Computed values

| formula | case | theory | remark | result |
|---|---|---|---|---|
| reaction SiCl2OH* → SiCl2* + OH* on Mo/Si-terminated tetragonal MoSi2(110) | - | optB88-vdW//rev-vdW-DF2 | not checked against measurements | ΔEr (each adsorbed species calculated separately) 0.54 eV |
| the reaction SiI2CH3* → CH3* + SiI2* on Si-terminated C54-TiSi2(111) | - | RPBE//rev-vdW-DF2 | not checked against measurements | ΔEr (each adsorbed species calculated separately) 0.32 eV |
| FSG dielectric (SiOF) with [F] = 7 at.% (Si36F8O68) | reaction Si-F + HF → Si-F + HF of one molecule with one Si-F bond, for one typical Si–F bond of length 1.59 Å, with Si bound to 1 F and 3 O and the departing F bound to 1 Si | PBE0-D3(BJ) on r²SCAN+rVV10 geometries | the same calculation in r2SCAN+rVV10 missed its lab check on reaction energies; the glass is a bond-switching model; an exchange, so it measures only a rearrangement of the glass | energy change on reaction (starting from the free gas and the empty glass, by-product lost to the gas phase, negative if energetically favoured) 0.00 eV |
| amorphous InGaZnO4 with 6.9 OH per nm² | reaction [C4H9S]* + MoO2Cl2 → Cl* + [C4H9S]MoO2Cl at a full inhibitor layer of butanethiol (bound by BuSH + OH* → C4H9S* + H2O; 5.2 per nm²), less one molecule per cell,, 1.16 nm² cell | r²SCAN+rVV10 | not checked against measurements; one patch of a glass that a learned potential made; the slab has a lower form | ΔEr for forming the adsorbed products from the non-interacting reactants -0.76 eV |
| (2×1) Si(100) with one chlorine atom chemisorbed on each atom of the surface dimers | etch step (*Si)2(*SiCl)SiCl → the surface without it + SiCl2(g) (SiCl2 leaving, with its neighbour's Cl; biaxially strained by -2%), A_cell = 1.14 nm² | rev-vdW-DF2//r²SCAN+rVV10 | not checked against measurements; for the first to leave a perfect terrace; the product is barely a minimum | reaction energy (to the adsorbed products, before desorption) 3.97 eV |
| reaction RhCp(CO)* → Rh(CO)* + (Cp)* on Rh(111) | - | r²SCAN+rVV10//rev-vdW-DF2 | this method puts whole depositions too far uphill; the slab's lower magnetic state isn't used | ΔEr (each adsorbed species calculated separately) -0.05 eV |
| C2H6* dissociation to 2 CH3* on Ru(10-11) | - | rev-vdW-DF2 | not checked against measurements | ΔEr (each adsorbed species calculated separately) -0.74 eV |
| reaction Ti(CH3CH(CH2)CH3)(N(CH3)2)2Cl* + H* → Ti(N(CH3)2)2Cl* + CH3CH(CH3)CH3* on Al-terminated γ-TiAl(110) | - | rev-vdW-DF2 | this method puts whole depositions too far uphill | ΔEr (each adsorbed species calculated separately) -0.49 eV |
| alpha-cristobalite SiO2 (101) surface bearing 4.9 F per square nanometre | etch step (*O)2SiF2 + H(g) → (*O)SiHF2 + *O• (H• breaking the Si-O back bond, from the Si side; once the site has reacted with 1 HF), 1.63 nm² slab cell | RPBE//r²SCAN+rVV10 | not checked against measurements; other bonds change too | energy change from the separated reactants to the product 1.41 eV |
| amorphous Al2O3 with 7.2×10¹⁴ OH/cm² | reaction [C4H9O3P]H* + MoOCl4 → [C4H9O3P]MoOCl3* + HCl at a full inhibitor layer of butylphosphonic acid (bound by BuPO3H2 + OH* → PC4H10O3* + H2O; 5.4 per nm²), in-plane cell area 1.11 nm² | r²SCAN+rVV10 | not checked against measurements; a chelated product may be lower; one patch of a glass that a learned potential made; other bonds change too; the reference layer relaxed to a lower form; the slab has a lower form | ΔEr for non-interacting reactants going to non-interacting products 0.96 eV |
| bond scission of adsorbed HCOOH that gives COOH* and H* on cobalt (0001) | - | r²SCAN+rVV10//rev-vdW-DF2 | not checked against measurements | ΔEr (each adsorbed species calculated separately) -0.53 eV |
| Si0.5Ge0.5(100) 2×1 with a single H bonded to each dimer atom | etch step F2(g) → F (on a further Si) + F (on its neighbour Ge and the site's own Ge), with the surface's Ge-Ge (the named bond) parted (the first reaction of F2 near the Ge-Ge back bond of (*Ge)2(*SiH)GeH), 1.22 nm² slab cell | rev-vdW-DF2//r²SCAN+rVV10 | not checked against measurements; one random arrangement of the alloy | energy change from the separated reactants to the product -5.00 eV |
| elementary step CH3C(CH3)NC(CH3)N* → CH3C(CH2)NC(CH3)N* + H* at the Al/Ni-terminated (110) surface of NiAl | - | r²SCAN+rVV10//rev-vdW-DF2 | not checked against measurements | ΔEr (each adsorbed species calculated separately) 0.06 eV |
| bare Mo(110) surface | reaction OMe* → H2C=O* + H* (ligand's decomposition on a metal; following MeOH → OMe* + H), in-plane supercell area 1.12 nm² | r²SCAN+rVV10 | not checked against measurements | E_rxn 0.15 eV; best-site reaction energy to the product, among the sites sampled -0.34 eV |
| SiI3_ads → SiI2_ads + I_ads on silicon-terminated TaSi2(10-12) | - | RPBE//rev-vdW-DF2 | not checked against measurements; the surface itself rearranges | ΔEr (each adsorbed species calculated separately) -0.24 eV |
| amorphous HfO2 bearing 6.7 fluorine atoms per square nanometer | reaction SiMe3(NMe2) → SiMe3* + NMe2* (SiMe3(NMe2) = (dimethylamino)trimethylsilane), in-plane cell area 1.19 nm² | r²SCAN+rVV10 | not checked against measurements; one patch of a glass that a learned potential made; the slab has a lower form | ΔEr for forming the adsorbed products from the non-interacting reactants -1.24 eV |